First-principles data

[DFT (r2SCAN)] cubic perovskite YAlO3 (space group Pm-3m), at 2.5 GPa: mean electron effective mass = 0.47 m_e